First-principles data

When a P atom (bonded to 3 O and C) of intact adsorbed BuPO3H2 on am-SiO$_2$ with a surface F concentration of 4.1 at./nm² (at a coverage of 0.69/nm²) is calculated with r2SCAN on r2SCAN+rVV10 geometries (remark: one small patch, and a learned potential made the glass; the surface is metastable, as it has a lower form), the ground-state Bader charge of P is 3.46 e, the final-state partial charge on P from Bader analysis, including the charge of the core hole is 2.79 e and the core-hole-induced increase in the adsorbate's Bader electron count (overestimates CT) is 0.12.